DFT results

a (100)-oriented MnCoB2 surface (Pmn21) (6.0 Å thick layer) was studied in DFT (PBEsol), where its density of states within about 0.2 eV of the Fermi energy equals 0.493 states/eV per atom, its spin polarization near E_F equals -56.15 % and its largest atomic spin magnetic moment equals 2.558 μ_B.